Simulation summary

free-standing rutile (P42/mnm) TiO$_2$(110) slab with 6 cation layers, 2×1 supercell, non-passivated, 2 Sc_Ti and 1 V_O in each 38 Å² cell, dopants placed in the outermost cation layer / r2SCAN on r2SCAN+rVV10 geometries (remark: the same calculation in r2SCAN+rVV10 missed its lab check) / segregation energy from the film center, negative if favorable -0.321 eV per Sc